compound & symmetry & theory & result \\
\hline
AlTi₂Zr & Cmcm & r²SCAN & elastic stiffness C44 61.9 GPa; elastic stiffness C55 62.4 GPa; elastic stiffness C66 55.2 GPa \\
SrCaMgIn & F-43m & r²SCAN & elastic stiffness C11 40.8 GPa; elastic stiffness C12 23.5 GPa; elastic stiffness C44 32.2 GPa \\
SrLa6Te8 & Fm-3m & r2SCAN+rVV10 & elastic stiffness C11 128 GPa; elastic stiffness C12 11.8 GPa; elastic stiffness C44 14.4 GPa \\
In₈RhCa₂ & P4/mmm & r²SCAN & elastic stiffness C11 100 GPa; elastic stiffness C12 30.0 GPa; elastic stiffness C13 36.0 GPa; elastic stiffness C33 87.5 GPa; elastic stiffness C44 34.9 GPa; elastic stiffness C66 29.8 GPa \\
Sr₂PO₄I & P2₁/c & r²SCAN & elastic stiffness C11 37.0 GPa; elastic stiffness C12 12.1 GPa; elastic stiffness C13 21.8 GPa; elastic stiffness C22 94.6 GPa; elastic stiffness C23 35.0 GPa; elastic stiffness C33 60.2 GPa \\
AgLaCaTe₂Se & Cmcm & r2SCAN+rVV10 & elastic stiffness C44 10.5 GPa; elastic stiffness C55 21.1 GPa; elastic stiffness C66 28.5 GPa \\
CrFeMgO₄ & Imma & r2SCAN+U & elastic stiffness C44 94.9 GPa; elastic stiffness C55 94.2 GPa; elastic stiffness C66 50.6 GPa \\
Ga₄Ti₂Er & I4/mmm & r²SCAN & elastic stiffness C11 199 GPa; elastic stiffness C12 83.7 GPa; elastic stiffness C13 52.2 GPa; elastic stiffness C33 174 GPa; elastic stiffness C44 51.5 GPa; elastic stiffness C66 102 GPa \\
manganese(II) hexacyanoruthenate(II) (Mn₂Ru(CN)₆) & P3̄1m & r²SCAN & elastic stiffness C11 89.0 GPa; elastic stiffness C12 42.5 GPa; elastic stiffness C13 67.4 GPa; elastic stiffness C33 130 GPa; elastic stiffness C44 48.9 GPa; elastic stiffness C15 -11.0 GPa \\
1T-lithium titanium disulfide & - & r²SCAN & elastic stiffness C11 139 GPa; elastic stiffness C12 20.4 GPa; elastic stiffness C13 26.4 GPa; elastic stiffness C33 120 GPa; elastic stiffness C44 37.5 GPa; elastic stiffness C14 4.3 GPa \\
AgY₂Ge₂ & P4/mbm & r²SCAN & elastic stiffness C11 119 GPa; elastic stiffness C12 62.3 GPa; elastic stiffness C13 61.6 GPa; elastic stiffness C33 156 GPa; elastic stiffness C44 70.6 GPa; elastic stiffness C66 56.0 GPa \\
GaPd₆Ba₂Si & C2/m & r²SCAN & elastic stiffness C11 125 GPa; elastic stiffness C12 68.2 GPa; elastic stiffness C13 65.6 GPa; elastic stiffness C22 116 GPa; elastic stiffness C23 72.0 GPa; elastic stiffness C33 118 GPa \\
WMoNi6 & Pmm2 & r²SCAN & elastic stiffness C44 108 GPa; elastic stiffness C55 77.6 GPa; elastic stiffness C66 68.9 GPa \\
ZnNaHP₂O₇ & P1̄ & r²SCAN & elastic stiffness C45 1.4 GPa; elastic stiffness C46 2.7 GPa; elastic stiffness C56 -1.8 GPa \\
Ga₂Cu₈Si & C2/m & r²SCAN & elastic stiffness C11 232 GPa; elastic stiffness C12 129 GPa; elastic stiffness C13 90.6 GPa; elastic stiffness C22 191 GPa; elastic stiffness C23 127 GPa; elastic stiffness C33 240 GPa \\
Ba₂P₇Br & P2₁/m & r2SCAN+rVV10 & elastic stiffness C46 -3.5 GPa \\
IrNa₆O₆ & R3̄ & r²SCAN & elastic stiffness C15 -5.5 GPa \\
V₂AlGaO₆ & R3 & r2SCAN+U & elastic stiffness C11 375 GPa; elastic stiffness C12 201 GPa; elastic stiffness C13 141 GPa; elastic stiffness C33 352 GPa; elastic stiffness C44 64.1 GPa; elastic stiffness C14 17.3 GPa \\
NaVOF₄·H₂O & Pna2₁ & r²SCAN & elastic stiffness C11 39.2 GPa; elastic stiffness C12 11.7 GPa; elastic stiffness C13 17.1 GPa; elastic stiffness C22 24.5 GPa; elastic stiffness C23 14.5 GPa; elastic stiffness C33 44.8 GPa \\
GaMg₂SrSi & I4mm & r²SCAN & elastic stiffness C11 95.3 GPa; elastic stiffness C12 29.0 GPa; elastic stiffness C13 25.2 GPa; elastic stiffness C33 109 GPa; elastic stiffness C44 50.5 GPa; elastic stiffness C66 38.5 GPa \\
Al₄Mn₁₃Sb₂Si₂O₂₈ & C2/m & r2SCAN+U & elastic stiffness C44 53.9 GPa; elastic stiffness C55 52.2 GPa; elastic stiffness C66 54.4 GPa; elastic stiffness C15 2.7 GPa; elastic stiffness C25 -7.8 GPa; elastic stiffness C35 -6.3 GPa \\
Mg₅Sc₆Ge & Cmmm & r²SCAN & elastic stiffness C44 61.5 GPa; elastic stiffness C55 59.3 GPa; elastic stiffness C66 10.9 GPa \\
AlNiS₂ & I2₁2₁2₁ & r²SCAN & elastic stiffness C11 115 GPa; elastic stiffness C12 72.6 GPa; elastic stiffness C13 73.0 GPa; elastic stiffness C22 140 GPa; elastic stiffness C23 77.8 GPa; elastic stiffness C33 126 GPa \\
RbVO₈I₂ & P1̄ & r²SCAN & elastic stiffness C24 -6.8 GPa; elastic stiffness C25 -0.5 GPa; elastic stiffness C26 1.3 GPa; elastic stiffness C34 -6.3 GPa; elastic stiffness C35 -0.2 GPa; elastic stiffness C36 0.6 GPa \\